DFT results

Boltzmann equation in r²SCAN+U run on 3R-cuprous ferrite, temperature: 150 (remark: without scattering by spins) finished: mean lattice thermal conductivity at 150 K by the Boltzmann equation in r2SCAN+U = 62.41 W/(m K), lattice thermal conductivity in its worst direction at 150 K by the Boltzmann equation in r2SCAN+U = 46.27 W/(m K), ratio of the best direction's lattice thermal conductivity to the worst's at 150 K by the Boltzmann equation in r2SCAN+U = 2.05